Computed values

1. SnHfF6 [Fm-3m]: PET-MAD-S 1.6 (machine-learned potential) VRH shear modulus G 11.43 GPa, VRH-averaged elastic modulus E 32.41 GPa, elastic tensor component C11 129.1 GPa, elastic tensor component C12 33.32 GPa, elastic tensor component C44 1.66 GPa, VRH Poisson's ratio 0.417
2. ReMn2Ga [Fm-3m]: HSE12 VRH shear modulus G 163.0 GPa, VRH-averaged elastic modulus E 411.9 GPa, elastic tensor component C11 484.8 GPa, elastic tensor component C12 193.0 GPa, elastic tensor component C44 175.5 GPa, VRH Poisson's ratio 0.264
3. Bi1 Ga2 Sb1 [P4̄m2]: r²SCAN VRH shear modulus G 28.76 GPa, VRH-averaged elastic modulus E 71.91 GPa, Γ-point frequency of the computational cell's topmost phonon branch 208.6 cm⁻¹, enthalpy of mixing ΔH_mix from the F4̄3m end members GaSb and GaBi 6.890 meV atom⁻¹, VRH Poisson's ratio 0.250, longitudinal sound speed in the polycrystalline material 3.667 km s⁻¹
4. Ge2 Sb2 Se5 [R3m]: rVV10 VRH shear modulus G 13.83 GPa, VRH-averaged elastic modulus E 36.75 GPa, elastic tensor component C11 72.05 GPa, elastic tensor component C12 30.04 GPa, elastic tensor component C13 21.99 GPa, elastic tensor component C33 43.51 GPa
5. NbRh4Al5 [P4/mmm]: MACE-MPA-0 (machine-learned potential) VRH shear modulus G 91.58 GPa, VRH-averaged elastic modulus E 236.5 GPa, elastic tensor component C11 293.6 GPa, elastic tensor component C12 132.8 GPa, elastic tensor component C13 145.8 GPa, elastic tensor component C33 262.9 GPa
6. B2 N1 P1 [P3m1]: PET-OMAD-S (machine-learned potential) VRH shear modulus G 164.0 GPa, VRH-averaged elastic modulus E 392.9 GPa, elastic tensor component C11 386.1 GPa, elastic tensor component C12 85.93 GPa, elastic tensor component C13 109.5 GPa, elastic tensor component C33 621.0 GPa
7. Ag2 Pd1 Ti1 [Pmmn]: MACE-MPA-0 (machine-learned potential) VRH shear modulus G 41.87 GPa, VRH-averaged elastic modulus E 112.6 GPa, VRH Poisson's ratio 0.344, longitudinal sound speed in the polycrystalline material 4.373 km s⁻¹, transverse elastic wave velocity in the polycrystal 2.131 km s⁻¹, elastic Debye temperature θD 279.1 K
8. As4 Ge1 Mg2 Pb1 [I4̄]: WC VRH shear modulus G 20.87 GPa, VRH-averaged elastic modulus E 55.04 GPa, elastic tensor component C11 70.20 GPa, elastic tensor component C12 40.51 GPa, elastic tensor component C13 42.06 GPa